Computed values

| crystal | symmetry | case | method | remark | result |
|---|---|---|---|---|---|
| diamond cubic Si | Fd-3m | N on Si's site next to interstitial C, net spin 1 μB at charge 0 and 0 μB at charge -1 | HISS | such barriers missed their lab check, and real ones can be far lower | classical thermal barrier for electron capture from the 1D configuration-coordinate model, starting charge state 0 0.01 eV; Marcus barrier height for electron trapping at the defect with charge 0 0.01 eV; Marcus barrier for hole capture in charge state -1 1.63 eV |
| HfO2 | Pca21 | C on O's site, on the O site with 3 Hf neighbours at a mean 2.10 Å, net spin 0 μB at charge 0 and 1 μB at charge -1, in a metastable form at charge -1 | DFT (r2SCAN) | a lower electronic state was found; one vibration describes it poorly; from an extrapolated curve; such barriers missed their lab check, and real ones can be far lower | classical thermal barrier for electron capture from the 1D configuration-coordinate model, starting charge state 0 0.03 eV |
| 4H-silicon carbide | - | interstitial Ru (Ru_{i}), N↑ − N↓ equivalent to 1 μB at q = +1 and 0 μB at q = 0, higher-lying local minimum at q = +1 | DD-r2SCAN | one charge is never the lowest (negative U); from an extrapolated curve; such barriers missed their lab check, and real ones can be far lower | classical activation energy for hole capture at charge 0, from the CC diagram 1.62 eV |
| m-zirconia | - | C substituting for O (CO), on O bonded to 3 Zr at 2.09 Å on average, magnetization 1 μB per cell at charge +1 and 0 μB per cell at charge 0, not the lowest-energy form at charge 0 | DFT (r2SCAN) | one charge is never the lowest (negative U); the host also self-traps holes; such barriers missed their lab check, and real ones can be far lower | classical activation energy for hole capture at charge 0, from the CC diagram 0.77 eV; Marcus barrier for hole capture in charge state 0 0.80 eV |
| wurtzite gallium nitride | P63mc | defect pair of interstitial H and Sn substituting for Ga (H_{i}–Sn_{Ga}), N↑ − N↓ equivalent to 1 μB at q = +1 and 0 μB at q = 0, higher-lying local minimum at q = +1 | HISS | one charge is never the lowest (negative U); such barriers missed their lab check, and real ones can be far lower | classical thermal barrier for electron capture from the 1D configuration-coordinate model, starting charge state +1 0.28 eV; Marcus barrier height for electron trapping at the defect with charge +1 0.49 eV; classical activation energy for hole capture at charge 0, from the CC diagram 0.15 eV; Marcus barrier for hole capture in charge state 0 0.03 eV |
| wurtzite aluminum nitride | P63mc | K substituting for Al (KAl), M_tot = 0 μ_B at q = +2, M_tot = 1 μ_B at q = +1 | DFT (r2SCAN) | the spin is unsure; may be a broken-symmetry spin state; the carrier changes its orbital on the way; such barriers missed their lab check, and real ones can be far lower | classical activation energy for hole capture at charge +1, from the CC diagram 0.08 eV; Marcus barrier for hole capture in charge state +1 0.07 eV |